Computed values

PET-OMat-S (machine-learned potential) run on Ir1 Sr1 Ta1 (space group P4/nmm, No. 129), neutral Ir vacancy (V_Ir), 24-atom supercell, elemental reference states finished: formation energy E_f = 4.08 eV
r²SCAN+D3(BJ) run on Hf1 Pt4 Se9 Te1 (space group P3m1, No. 156), neutral Se vacancy (V_Se) (site 1 of 9), 45-atom supercell, elemental reference states finished: formation energy E_f = 2.07 eV